Simulation summary

compound; symmetry; system; functional; remark; result
perovskite YCrO3; -; gap: HSE06, wavelength: 193, period: 100, width: 30, height: 150; an index that was given by hand; with an index that was given by hand; "polarization extinction ratio (PER) of the wire grid at 193 nm 19.2 dB; transmittance of the wire-grid polariser at a wavelength of 193 nm 26 %; index of refraction of the film at 193 nm 2.69; imaginary part of the film's refractive index at 193 nm 0.56"
K2Er2B2SeO10; P21/c; -; Meep, on r²SCAN with the gap of HSE06; -; "polarization extinction ratio (PER) of the wire grid at 193 nm 2.7 dB; transmittance of the wire-grid polariser at a wavelength of 193 nm 81 %"
tetragonal V2SiO5; I4_1/amd, no. 141; -; Meep, on r²SCAN with the gap of HSE06; -; "polarization extinction ratio (PER) of the wire grid at 193 nm 14.5 dB; transmittance of the wire-grid polariser at a wavelength of 193 nm 43 %"
FeCo3Al2; P-3m1; -; Meep, on r²SCAN+rVV10; -; "polarization extinction ratio (PER) of the wire grid at 193 nm 26.2 dB; transmittance of the wire-grid polariser at a wavelength of 193 nm 28 %"
hexagonal Zr5Sn3B; P6_3/mcm, no. 193; -; Meep, on r²SCAN; -; "polarization extinction ratio (PER) of the wire grid at 193 nm 22.0 dB; transmittance of the wire-grid polariser at a wavelength of 193 nm 34 %"
orthorhombic HoFeC2; Amm2, no. 38; -; Meep, on r²SCAN; -; "polarization extinction ratio (PER) of the wire grid at 193 nm 26.1 dB; transmittance of the wire-grid polariser at a wavelength of 193 nm 28 %"
Gd5S7; C2/m; -; Meep, on r²SCAN+rVV10; -; "polarization extinction ratio (PER) of the wire grid at 193 nm 30.0 dB; transmittance of the wire-grid polariser at a wavelength of 193 nm 27 %"
KAg2As2; I4/mmm; -; Meep, on r²SCAN; -; "polarization extinction ratio (PER) of the wire grid at 193 nm 20.0 dB; transmittance of the wire-grid polariser at a wavelength of 193 nm 27 %"
A15 Nb3Sn; -; gap: HSE06, wavelength: 193, period: 100, width: 30, height: 150; Meep, on PBEsol; -; "polarization extinction ratio (PER) of the wire grid at 193 nm 20.7 dB; transmittance of the wire-grid polariser at a wavelength of 193 nm 33 %"
chalcopyrite AgAlS2; -; -; Meep, on r²SCAN+rVV10 with the gap of HSE06; -; "polarization extinction ratio (PER) of the wire grid at 193 nm 36.5 dB; transmittance of the wire-grid polariser at a wavelength of 193 nm 22 %"
orthorhombic La2CuAg; Amm2, no. 38; -; Meep, on r²SCAN; -; "polarization extinction ratio (PER) of the wire grid at 193 nm 14.8 dB; transmittance of the wire-grid polariser at a wavelength of 193 nm 25 %"
monoclinic Ag5GaSn; C2/c, no. 15; -; Meep, on r²SCAN; -; "polarization extinction ratio (PER) of the wire grid at 193 nm 7.2 dB; transmittance of the wire-grid polariser at a wavelength of 193 nm 20 %"